Computed values

Mg at the bcc Mo Σ13 (431)[-111] symmetric tilt boundary (1.01 nm² per solute atom) was studied in RPBE (remark: the same calculation in r2SCAN missed its lab check), where its segregation energy from a substitutional site in bulk Mo (negative if bound) (most stable site) equals -0.44 eV.